{"compound": "Na3MgAlSnO6", "space_group": "C2, monoclinic", "method": "r2SCAN", "modulus of rigidity (G) [GPa]": 83, "modulus of elasticity [GPa]": 203}
{"compound": "CsNa3In4Te8", "space_group": "P4/mcc, tetragonal", "method": "r2SCAN+rVV10", "modulus of rigidity (G) [GPa]": 7, "modulus of elasticity [GPa]": 19}
{"compound": "Sc4TiN5", "space_group": "I4/mmm, tetragonal", "method": "r2SCAN", "modulus of rigidity (G) [GPa]": 178, "modulus of elasticity [GPa]": 422}
{"compound": "Mg17Sb4Te11", "space_group": "Imm2, orthorhombic", "method": "r2SCAN+rVV10", "modulus of rigidity (G) [GPa]": 15, "modulus of elasticity [GPa]": 39}
{"compound": "In7SiCAs7S32", "space_group": "P1, triclinic", "method": "r2SCAN+rVV10", "modulus of rigidity (G) [GPa]": 13, "modulus of elasticity [GPa]": 34}
{"compound": "ordered W0.75Mo0.25C", "space_group": "Imm2, orthorhombic", "method": "r2SCAN", "modulus of rigidity (G) [GPa]": 286, "modulus of elasticity [GPa]": 690}
{"compound": "HgCd2SiO5", "space_group": "P4/nmm", "method": "r2SCAN", "modulus of rigidity (G) [GPa]": 36, "modulus of elasticity [GPa]": 100}
{"compound": "Na6SbAsO6", "space_group": "Fmm2", "method": "r2SCAN", "modulus of rigidity (G) [GPa]": 32, "modulus of elasticity [GPa]": 78}